First-principles data

| compound | symmetry | theory | result |
|---|---|---|---|
| LaZrZn2 | P4/mmm | DFT-r2SCAN | real permittivity ε′ at 633 nm -0.20; imaginary part of the dielectric function at 633 nm 19 |
| LaTaN3 | P1 | DFT-r2SCAN | me* (DOS) 1.5 mₑ; effective density of states in the conduction band at room temperature 4.8e+19 cm⁻³; E_CB2 − E_CB1 0.58 eV; effective mass of holes 1.5 mₑ; valence-band density-of-states effective mass 2.6 mₑ; effective density of states in the valence band at room temperature 1e+20 cm⁻³ |
| ScTiIr2 | P4/mmm | DFT-r2SCAN | CIELAB lightness L* 78; CIE a* 1; CIELAB yellow-blue coordinate b* 2; C*ab 2 |
| NiRuIr | Imm2 | DFT-r2SCAN | ΔEf -0.01 eV atom⁻¹ |
| Ti4BC2 | Cmcm | DFT-r2SCAN | rigidity modulus 133 GPa; E 329 GPa; Poisson's ratio 0.24; density 4.64 g/cm^3; incompressibility K 208 GPa; elastic anisotropy (universal index) 0.16 |
| SrGe(PO4)2 | C2/m | DFT-r2SCAN | rate of change of the band gap with pressure 76.8 meV/GPa; computed band-gap deformation potential dE_g/d ln V -5.86 eV; incompressibility K 76.3 GPa |
| NaLiSn2Br6 | R3 | r2SCAN+rVV10 shifted to the HSE06 gap | ordinary refractive index at 589 nm 2.23; refractive index along the c axis at 589 nm 2.20 |
| Sn4SiS6 | Cc | r2SCAN+rVV10 | electron band mass 1.20 mₑ |